hexagonal MnNiGe in P63/mmc, (10-13) surface by r2SCAN (remark: perhaps lowered by a distortion) -> surface formation energy 1.27 J/m²
MgMnTe4 in P21/c by r2SCAN -> heat of formation -0.56 eV atom⁻¹